Simulation summary

1. BaSc2Te4O12 (#2): mBJ direction-averaged hole mass mh (harmonic mean) 1.769 mₑ
2. LiSb3O4Br2 (#38): r²SCAN+D4+SOC direction-averaged hole mass mh (harmonic mean) 0.834 mₑ
3. KAuS2O8 (P-1): PBEsol (remark: doubtful) direction-averaged hole mass mh (harmonic mean) 2.800 mₑ
4. Cs2BaPb2Te4 (C2/m), +1.2% shear strain between [001] and [010]: PBEsol direction-averaged hole mass mh (harmonic mean) 0.997 mₑ, strain energy per atom 0.103 meV atom⁻¹, shear stress 0.084 GPa
5. CdInGaGeN4 (I-4), -3% uniaxial strain along [100], other dimensions held: LAK direction-averaged hole mass mh (harmonic mean) 0.402 mₑ
6. K4Sn4As2SbP (#8): r²SCAN direction-averaged hole mass mh (harmonic mean) 0.418 mₑ
7. Ba2MoO5 (#107): PBEsol (remark: doubtful) direction-averaged hole mass mh (harmonic mean) 7.892 mₑ
8. PbZrS3 (#221): SCAN+rVV10 (remark: doubtful) direction-averaged hole mass mh (harmonic mean) 0.781 mₑ
9. Pb3S2Br2 (C2/m): r²SCAN direction-averaged hole mass mh (harmonic mean) 0.396 mₑ
10. zinc-blende cadmium(II) selenide, +0.75% uniaxial strain along [111]: OFR2 direction-averaged hole mass mh (harmonic mean) 0.194 mₑ, strain energy per atom 0.114 meV atom⁻¹, uniaxial normal stress (compression negative) 0.411 GPa; vs observed: unstrained CdSe (P63mc): hole mass 0.6 m_e
11. calcium metastannate (CaSnO3) (#148), +0.75% shear strain between [0001] and [1-100]: PBEsol (remark: doubtful) direction-averaged hole mass mh (harmonic mean) 2.147 mₑ
12. NiPtO4 (P-3m1), -3% uniaxial strain along [0001]: r²SCAN+SOC direction-averaged hole mass mh (harmonic mean) 2.508 mₑ
13. C4H6N6Se3 (#15): mBEEF direction-averaged hole mass mh (harmonic mean) 2.101 mₑ
14. ordered Sn0.5Ge1.5O3 (#146): SCAN direction-averaged hole mass mh (harmonic mean) 0.861 mₑ
15. CdN3 (P21/c): rev-vdW-DF2 direction-averaged hole mass mh (harmonic mean) 0.522 mₑ
16. InGaAl5P7 (#160), -1% biaxial strain in the (0001) plane: r²SCAN+rVV10 direction-averaged hole mass mh (harmonic mean) 0.400 mₑ
17. Rb4BeAsP (P1): r²SCAN+D3(BJ)-ATM (remark: doubtful) direction-averaged hole mass mh (harmonic mean) 1.975 mₑ
18. MgMn2Zn3S2Se4 (Cm): PBEsol direction-averaged hole mass mh (harmonic mean) 0.331 mₑ, maximum spin magnetic moment on a single atom 4.221 Bohr magnetons
19. Ca2MnBr6 (#148): r²SCAN+rVV10 (remark: doubtful) direction-averaged hole mass mh (harmonic mean) 4.672 mₑ
20. wolframite InTaO4 (P2/c), +2% biaxial strain in the (010) plane, other dimensions held: PBEsol (remark: doubtful) direction-averaged hole mass mh (harmonic mean) 2.078 mₑ
21. SrMgTi2N4 (P4mm): r²SCAN-L direction-averaged hole mass mh (harmonic mean) 0.459 mₑ
22. CaGa4O7 (#15): PBEsol (remark: doubtful) direction-averaged hole mass mh (harmonic mean) 1.686 mₑ
23. ilmenite-type ZnTiO3 (R-3), -0.5% uniaxial strain along [0001]: revTPSS (remark: doubtful) direction-averaged hole mass mh (harmonic mean) 1.407 mₑ
24. La2YIn3S6 (#12): r²SCAN direction-averaged hole mass mh (harmonic mean) 0.363 mₑ, GH 20.16 GPa, E_Hill 52.31 GPa, VRH Poisson's ratio 0.297, longitudinal wave velocity of the polycrystalline aggregate 3.948 km/s